scalar-relativistic Hartree-Fock gives an isolated pair of neutral I and Bi atoms (lowest electronic state found, relative to the separate atoms) (remark: not checked against measurements; lacks spin-orbit coupling, which matters here) a pair interaction energy at an interatomic distance of 1.2 Å of 173.5 eV, a pair interaction energy at an interatomic distance of 1.3 Å of 117.4 eV, a pair interaction energy at an interatomic distance of 1.4 Å of 80.64 eV, a pair interaction energy at an interatomic distance of 1.5 Å of 55.91 eV, a pair interaction energy at an interatomic distance of 1.6 Å of 38.83 eV and a pair interaction energy at an interatomic distance of 1.8 Å of 18.29 eV.

scalar-relativistic ωB97M-V predicts that a free pair of neutral antimony and rhenium atoms (lowest-lying state found, measured from the free-atom dissociation limit) (remark: not checked against measurements) has a pair interaction energy at an interatomic distance of 0.4 Å of 8341.5 eV, a pair interaction energy at an interatomic distance of 0.45 Å of 5771.9 eV, a pair interaction energy at an interatomic distance of 0.5 Å of 4125.6 eV, a pair interaction energy at an interatomic distance of 0.6 Å of 2260.8 eV, a pair interaction energy at an interatomic distance of 0.7 Å of 1295.1 eV and a pair interaction energy at an interatomic distance of 0.8 Å of 763.6 eV.

scalar-relativistic Hartree-Fock predicts that an isolated pair of neutral P and Cl atoms (lowest electronic state found, relative to the separate atoms) (remark: not checked against measurements) has a pair interaction energy at an interatomic distance of 1.6 Å of 1.653 eV and a pair interaction energy at an interatomic distance of 1.8 Å of -1.209 eV.

scalar-relativistic r²SCAN predicts that an isolated pair of neutral Rb and W atoms (lowest electronic state found, relative to the separate atoms) (remark: not checked against measurements) has a pair interaction energy at an interatomic distance of 0.35 Å of 9296.6 eV, a pair interaction energy at an interatomic distance of 0.4 Å of 6373.7 eV, a pair interaction energy at an interatomic distance of 0.45 Å of 4497.9 eV, a pair interaction energy at an interatomic distance of 0.5 Å of 3209.8 eV, a pair interaction energy at an interatomic distance of 0.6 Å of 1681.4 eV and a pair interaction energy at an interatomic distance of 0.7 Å of 952.3 eV.

scalar-relativistic Hartree-Fock gives a free pair of neutral lithium and mercury atoms (lowest-lying state found, measured from the free-atom dissociation limit) (remark: not checked against measurements) a pair interaction energy at an interatomic distance of 2.6 Å of 0.249 eV.

scalar-relativistic ωB97M-V gives an isolated pair of neutral K and Ir atoms (lowest electronic state found, relative to the separate atoms) (remark: not checked against measurements; lacks spin-orbit coupling, which matters here) a pair interaction energy at an interatomic distance of 1.6 Å of 7.568 eV, a pair interaction energy at an interatomic distance of 1.8 Å of 2.374 eV, a pair interaction energy at an interatomic distance of 2 Å of 0.390 eV and a pair interaction energy at an interatomic distance of 2.2 Å of -0.707 eV.

scalar-relativistic ωB97M-V predicts that a free pair of neutral tin and mercury atoms (lowest-lying state found, measured from the free-atom dissociation limit) (remark: not checked against measurements) has a pair interaction energy at an interatomic distance of 2.6 Å of -0.268 eV.

scalar-relativistic MP2 gives a free pair of neutral aluminum and silver atoms (lowest-lying state found, measured from the free-atom dissociation limit) (remark: not checked against measurements) a pair interaction energy at an interatomic distance of 1.8 Å of 0.664 eV, a pair interaction energy at an interatomic distance of 2 Å of -1.297 eV and a pair interaction energy at an interatomic distance of 2.2 Å of -2.045 eV.

scalar-relativistic CCSD(T) gives a free pair of neutral bromine and niobium atoms (lowest-lying state found, measured from the free-atom dissociation limit) (remark: not checked against measurements) a pair interaction energy at an interatomic distance of 0.4 Å of 4208.1 eV, a pair interaction energy at an interatomic distance of 0.45 Å of 3061.1 eV, a pair interaction energy at an interatomic distance of 0.5 Å of 2225.3 eV, a pair interaction energy at an interatomic distance of 0.6 Å of 1184.4 eV, a pair interaction energy at an interatomic distance of 0.7 Å of 688.2 eV and a pair interaction energy at an interatomic distance of 0.8 Å of 428.7 eV.

scalar-relativistic PBE0 gives a free pair of neutral barium and lead atoms (lowest-lying state found, measured from the free-atom dissociation limit) (remark: not checked against measurements) a pair interaction energy at an interatomic distance of 0.4 Å of 9520.7 eV, a pair interaction energy at an interatomic distance of 0.45 Å of 6704.5 eV, a pair interaction energy at an interatomic distance of 0.5 Å of 4878.5 eV, a pair interaction energy at an interatomic distance of 0.6 Å of 2709.2 eV, a pair interaction energy at an interatomic distance of 0.7 Å of 1579.3 eV and a pair interaction energy at an interatomic distance of 0.8 Å of 971.3 eV.

scalar-relativistic LDA predicts that a free pair of neutral calcium and chromium atoms (lowest-lying state found, measured from the free-atom dissociation limit) (remark: not checked against measurements) has a pair interaction energy at an interatomic distance of 0.2 Å of 9134.4 eV, a pair interaction energy at an interatomic distance of 0.25 Å of 5713.2 eV, a pair interaction energy at an interatomic distance of 0.3 Å of 3726.0 eV, a pair interaction energy at an interatomic distance of 0.35 Å of 2503.3 eV, a pair interaction energy at an interatomic distance of 0.4 Å of 1737.9 eV and a pair interaction energy at an interatomic distance of 0.45 Å of 1250.4 eV.

scalar-relativistic CCSD(T) gives an isolated pair of neutral H and Ar atoms (lowest electronic state found, relative to the separate atoms) (remark: not checked against measurements) a pair interaction energy at an interatomic distance of 0.6 Å of 39.85 eV, a pair interaction energy at an interatomic distance of 0.7 Å of 23.63 eV, a pair interaction energy at an interatomic distance of 0.8 Å of 14.63 eV, a pair interaction energy at an interatomic distance of 0.9 Å of 9.621 eV, a pair interaction energy at an interatomic distance of 1 Å of 6.780 eV and a pair interaction energy at an interatomic distance of 1.1 Å of 5.006 eV.

scalar-relativistic Hartree-Fock predicts that a free pair of neutral zinc and tungsten atoms (lowest-lying state found, measured from the free-atom dissociation limit) (remark: not checked against measurements) has a pair interaction energy at an interatomic distance of 0.8 Å of 437.2 eV and a pair interaction energy at an interatomic distance of 0.9 Å of 262.9 eV.

scalar-relativistic r²SCAN gives a free pair of neutral beryllium and yttrium atoms (lowest-lying state found, measured from the free-atom dissociation limit) (remark: not checked against measurements) a pair interaction energy at an interatomic distance of 0.35 Å of 979.0 eV, a pair interaction energy at an interatomic distance of 0.4 Å of 700.6 eV, a pair interaction energy at an interatomic distance of 0.45 Å of 510.5 eV, a pair interaction energy at an interatomic distance of 0.5 Å of 379.9 eV, a pair interaction energy at an interatomic distance of 0.6 Å of 224.1 eV and a pair interaction energy at an interatomic distance of 0.7 Å of 141.4 eV.

scalar-relativistic r²SCAN predicts that a free pair of neutral fluorine and gallium atoms (lowest-lying state found, measured from the free-atom dissociation limit) (remark: not checked against measurements) has a pair interaction energy at an interatomic distance of 0.45 Å of 749.5 eV, a pair interaction energy at an interatomic distance of 0.5 Å of 545.1 eV, a pair interaction energy at an interatomic distance of 0.6 Å of 306.3 eV, a pair interaction energy at an interatomic distance of 0.7 Å of 182.5 eV, a pair interaction energy at an interatomic distance of 0.8 Å of 111.2 eV and a pair interaction energy at an interatomic distance of 0.9 Å of 64.61 eV.

scalar-relativistic r²SCAN gives an isolated pair of neutral Be and In atoms (lowest electronic state found, relative to the separate atoms) (remark: not checked against measurements) a pair interaction energy at an interatomic distance of 0.4 Å of 793.9 eV, a pair interaction energy at an interatomic distance of 0.45 Å of 583.6 eV, a pair interaction energy at an interatomic distance of 0.5 Å of 442.1 eV, a pair interaction energy at an interatomic distance of 0.6 Å of 266.3 eV, a pair interaction energy at an interatomic distance of 0.7 Å of 160.7 eV and a pair interaction energy at an interatomic distance of 0.8 Å of 98.32 eV.

scalar-relativistic LDA predicts that an isolated pair of neutral Y and Mo atoms (lowest electronic state found, relative to the separate atoms) (remark: not checked against measurements) has a pair interaction energy at an interatomic distance of 2.2 Å of -3.261 eV.

scalar-relativistic LDA predicts that a free pair of neutral chromium and molybdenum atoms (lowest-lying state found, measured from the free-atom dissociation limit) (remark: not checked against measurements) has a pair interaction energy at an interatomic distance of 0.6 Å of 932.2 eV, a pair interaction energy at an interatomic distance of 0.7 Å of 518.8 eV, a pair interaction energy at an interatomic distance of 0.8 Å of 284.9 eV, a pair interaction energy at an interatomic distance of 0.9 Å of 159.5 eV, a pair interaction energy at an interatomic distance of 1 Å of 89.96 eV and a pair interaction energy at an interatomic distance of 1.1 Å of 49.69 eV.

scalar-relativistic LDA gives an isolated Ta⁰–Ta⁰ atom pair (lowest-lying state found, measured from the free-atom dissociation limit) (remark: not checked against measurements; lacks spin-orbit coupling, which matters here) a pair interaction energy at an interatomic distance of 1.8 Å of -2.826 eV and a pair interaction energy at an interatomic distance of 2 Å of -5.666 eV.

scalar-relativistic r²SCAN gives a free pair of neutral copper and iridium atoms (lowest-lying state found, measured from the free-atom dissociation limit) (remark: not checked against measurements) a pair interaction energy at an interatomic distance of 0.8 Å of 434.3 eV and a pair interaction energy at an interatomic distance of 0.9 Å of 256.8 eV.

scalar-relativistic PBE0 gives a free pair of neutral potassium and arsenic atoms (lowest-lying state found, measured from the free-atom dissociation limit) (remark: not checked against measurements) a pair interaction energy at an interatomic distance of 1.8 Å of 4.888 eV, a pair interaction energy at an interatomic distance of 2 Å of 2.455 eV, a pair interaction energy at an interatomic distance of 2.2 Å of 0.935 eV, a pair interaction energy at an interatomic distance of 2.4 Å of -0.137 eV and a pair interaction energy at an interatomic distance of 2.6 Å of -0.684 eV.

scalar-relativistic PBE0 predicts that a free pair of neutral potassium and cobalt atoms (lowest-lying state found, measured from the free-atom dissociation limit) (remark: not checked against measurements) has a pair interaction energy at an interatomic distance of 1.8 Å of 1.817 eV, a pair interaction energy at an interatomic distance of 2 Å of 0.612 eV, a pair interaction energy at an interatomic distance of 2.2 Å of -0.123 eV and a pair interaction energy at an interatomic distance of 2.4 Å of -0.580 eV.

scalar-relativistic MP2 predicts that a free pair of neutral aluminum and bromine atoms (lowest-lying state found, measured from the free-atom dissociation limit) (remark: not checked against measurements) has a pair interaction energy at an interatomic distance of 1.1 Å of 56.46 eV, a pair interaction energy at an interatomic distance of 1.2 Å of 37.56 eV, a pair interaction energy at an interatomic distance of 1.3 Å of 24.00 eV, a pair interaction energy at an interatomic distance of 1.4 Å of 14.36 eV, a pair interaction energy at an interatomic distance of 1.5 Å of 7.651 eV and a pair interaction energy at an interatomic distance of 1.6 Å of 3.071 eV.

scalar-relativistic r²SCAN predicts that a free pair of neutral scandium and cesium atoms (lowest-lying state found, measured from the free-atom dissociation limit) (remark: not checked against measurements) has a pair interaction energy at an interatomic distance of 0.25 Å of 11583.4 eV, a pair interaction energy at an interatomic distance of 0.3 Å of 7455.6 eV, a pair interaction energy at an interatomic distance of 0.35 Å of 5038.8 eV, a pair interaction energy at an interatomic distance of 0.4 Å of 3552.8 eV, a pair interaction energy at an interatomic distance of 0.45 Å of 2593.0 eV and a pair interaction energy at an interatomic distance of 0.5 Å of 1923.2 eV.